{"formula": "hexagonal GeSb₄Te₇", "sg": "P3̄m1", "case": "Bi(Sb) defect (site 2 of 2), 1 in 16", "xc": "DFT-LDA", "calculated occupied-unoccupied gap [eV]": 0.141}
{"formula": "CaF2-type NiSi₂", "case": "(110) facet, 9.6 Å film", "xc": "revPBE", "electronic density of states near the Fermi level (within about 0.2 eV) [states/eV per atom]": 0.328}
{"formula": "B₄N₃P", "sg": "R3̄m", "case": "freestanding sheet, 2 layers", "xc": "PBE+D3(BJ)", "electron affinity (EA) [eV]": 3.2}
{"formula": "Nowotny–Juza ZnLiN", "case": "(110) facet, 10.4 Å film", "xc": "DFT (PBE)", "average nearest-neighbor distance [Å]": 2.069, "distance between the top and bottom atomic planes of the slab [Å]": 9.466, "separation of the closest pair of atoms [Å]": 2.016}
{"formula": "W₂TiB₆", "sg": "R3̄m", "case": "neutral Va(W) defect, 36-atom cell, from the pure elements", "xc": "r2SCAN meta-GGA", "formation energy E_f [eV]": -0.8}
{"formula": "Pb2SnS2Se", "sg": "P3m1", "xc": "DFT (PBE)", "C44 [GPa]": 10.82, "Hill-averaged Poisson ratio": 0.326, "longitudinal wave velocity of the polycrystalline aggregate [km/s]": 3.018, "transverse elastic wave velocity in the polycrystal [km/s]": 1.535, "Debye temperature from elastic constants [K]": 170.1}
{"formula": "AlV₃", "sg": "Pm3̄n", "case": "neutral Va(V) defect, 32-atom cell", "xc": "optB86b-vdW", "electronic density of states near the Fermi level (within about 0.4 eV) [states/eV per atom]": 1.333}
{"formula": "Pb5S4Se", "sg": "I4/mmm", "case": "(110) surface, 8.8 Å film", "xc": "r2SCAN meta-GGA", "remark": "doubtful: it includes the strain energy of another functional's geometry", "surface energy per unit area [J/m2]": 0.2}
{"formula": "TiO₂", "sg": "P3₁21", "case": "(101̄1) facet, 3.9 Å film", "xc": "DFT-LDA", "electron affinity (EA) [eV]": 5.1, "lab value": "TiO2 (rutile, P42/mnm): electron affinity = 4 eV (single crystal, derived from Au barrier height, assuming effective mass 9 m0, Au Schottky barrier)"}
{"formula": "In₂SiS", "sg": "R3m", "case": "neutral Va(S) defect, 28-atom cell, from the pure elements", "xc": "DFT (PBEsol)", "remark": "doubtful: it includes the strain energy of another functional's geometry", "formation energy E_f [eV]": 1.7}
{"formula": "PtSeTe", "sg": "P3m1", "case": "neutral Se(Te) defect, 27-atom cell, from the pure elements", "xc": "r2SCAN+D3(BJ)", "formation energy E_f [eV]": 0.0}
{"formula": "Na4SnS4", "sg": "P-421c", "case": "(001) surface, 10.5 Å film", "xc": "HSE06@PBE", "IP [eV]": 6.6}
{"formula": "zinc-blende CdSe", "sg": "F-43m", "case": "(110) surface, 12.9 Å film", "xc": "PBE+D3(BJ)", "calculated band gap [eV]": 1.2, "lab value": "bulk CdSe (zincblende, F-43m): band gap = 1.7 eV (300 K)"}
{"formula": "Al₆CuPt₂", "sg": "P3̄m1", "xc": "DFT (PBEsol)", "formation enthalpy [eV per atom]": -0.6}
{"formula": "Si6Ge5Sn", "sg": "P3m1", "case": "neutral Si vacancy (site 2 of 6), 36-atom cell, from the pure elements", "xc": "DFT-LDA", "remark": "doubtful: it includes the strain energy of another functional's geometry", "formation energy E_f [eV]": 0.3}
{"formula": "L11 CoPt", "sg": "R-3m", "case": "Zn substituting for Co, 6.25% Zn", "xc": "DFT (PBEsol)", "a [Å]": 2.673, "unit-cell edge length c [Å]": 12.71, "doped-site bond distance d_avg, averaged over the 12 nearest neighbours [Å]": 2.694, "relative change in mean atomic volume [%]": 0.372}